Computed values

Formula & System & Method & Remark & Work function with the adsorbate present [eV] \\
\hline
bare Ta(110) slab & reacted B2H6 (split into 2 × BH2 (on Ta) and 2 × H (on Ta)), surface concentration Γ = 0.81 nm⁻² & r²SCAN on r²SCAN+rVV10 geometries & other products may be lower & 4.86 \\
bare Al(111) slab & adsorbed product of the step W(CO)6 → W(CO)5* + CO*, surface concentration Γ = 0.91 nm⁻² & r²SCAN on r²SCAN+rVV10 geometries & the product may have lower forms & 4.60 \\
Ru(0001) surface with a 1/4 ML p(2×2) oxygen adlayer in hcp hollow sites & reacted Hf(MeCp)2Me(OMe) (split into C13H17HfO (on O) and CH3 (on Ru)), surface concentration Γ = 0.57 nm⁻² & r²SCAN on r²SCAN+rVV10 geometries & other products may be lower & 4.03 \\